Calculated properties

AgHf<sub>2</sub>(001) surface in I4/mmm / r2SCAN+rVV10 / E<sub>vac</sub> − E<sub>F</sub> 4.3 eV
Rh3In6Sn in R-3m, (11-20) surface, another cut / r2SCAN / E<sub>vac</sub> − E<sub>F</sub> 4.1 eV